DFT results

With WC, we obtain for intermetallic NbRuAl2 in P4/mmm, No. 123 a near-Fermi-level density of states (DOS, window half-width ≈ 0.2 eV) of 0.589 states/eV per atom and an average Fermi velocity of 3.992 10⁵ m/s. Calculations on Nb2CN in I41/amd, No. 141 with r2SCAN yield a near-Fermi-level density of states (DOS, window half-width ≈ 0.2 eV) of 0.439 states/eV per atom. With HISS+SOC, we obtain for intermetallic Ag2CuSn in P4/mmm, No. 123 (lattice parameters set to Pd2CuSn values) a near-Fermi-level density of states (DOS, window half-width ≈ 0.2 eV) of 0.216 states/eV per atom and an average Fermi velocity of 13.70 10⁵ m/s. Calculations on intermetallic BaMgPd2In2 in P-3m1, No. 164 with r2SCAN yield a near-Fermi-level density of states (DOS, window half-width ≈ 0.2 eV) of 0.530 states/eV per atom. Calculations on Ba2HfTiRh2As4 in C222 (on the lattice of Ba2HfTiRh2P4) with HISS+SOC yield a near-Fermi-level density of states (DOS, window half-width ≈ 0.2 eV) of 0.294 states/eV per atom. Calculations on Y4In2O in I4/mmm with OFR2 (remark: doubtful: the average over energy may be far from the value at the Fermi level itself, and can even change the other way) yield a near-Fermi-level density of states (DOS, window half-width ≈ 0.2 eV) of 0.397 states/eV per atom. Calculations on intermetallic Zr2V2W3 in R-3m, No. 166 with r2SCAN+D3(BJ) yield a near-Fermi-level density of states (DOS, window half-width ≈ 0.2 eV) of 1.075 states/eV per atom. Calculations on intermetallic Sc2ZnIn in P4/mmm, No. 123 with r2SCAN yield a near-Fermi-level density of states (DOS, window half-width ≈ 0.2 eV) of 0.671 states/eV per atom and an average Fermi velocity of 3.159 10⁵ m/s. With PBEsol, we obtain for SrPdCuGe2 in I-4m2 (at 8 GPa) a near-Fermi-level density of states (DOS, window half-width ≈ 0.2 eV) of 0.461 states/eV per atom. Calculations on the nickel zinc telluride NiZnTe in P4/nmm, No. 129 with PBEsol yield a near-Fermi-level density of states (DOS, window half-width ≈ 0.2 eV) of 0.271 states/eV per atom, a polarization-averaged intraband plasma energy of 2.308 eV, a free-carrier plasma energy in the ab plane of 2.316 eV, a Drude ħω_p (c-axis component) of 2.291 eV, an orientationally averaged ρλ figure of merit of 40.21 10⁻¹⁶ Ω m² and an in-plane ρλ product of 40.91 10⁻¹⁶ Ω m². Calculations on Sc2Au2C in R-3m with LDA yield a near-Fermi-level density of states (DOS, window half-width ≈ 0.2 eV) of 0.257 states/eV per atom. Calculations on TiV3C2P2 in P3m1, No. 156 with PBEsol yield a near-Fermi-level density of states (DOS, window half-width ≈ 0.2 eV) of 0.356 states/eV per atom, a VRH shear modulus G of 160.0 GPa, a VRH-averaged elastic modulus E of 390.5 GPa, an elastic stiffness constant C11 of 390.3 GPa, an elastic stiffness constant C12 of 118.5 GPa and an elastic stiffness constant C13 of 168.1 GPa. With r2SCAN-L, we obtain for Sc2Al3 in P4/m a near-Fermi-level density of states (DOS, window half-width ≈ 0.2 eV) of 0.608 states/eV per atom. With r2SCAN, we obtain for the calcium indium gallium oxide Ca6InGaO2 in Fm-3m, No. 225 (external pressure of 4 GPa) a near-Fermi-level density of states (DOS, window half-width ≈ 0.2 eV) of 0.673 states/eV per atom. With WC, we obtain for C49 zirconium disilicide a near-Fermi-level density of states (DOS, window half-width ≈ 0.2 eV) of 0.260 states/eV per atom. Calculations on intermetallic ScPd2ZnGa2 in P-3m1, No. 164 with PBEsol yield a near-Fermi-level density of states (DOS, window half-width ≈ 0.2 eV) of 0.525 states/eV per atom.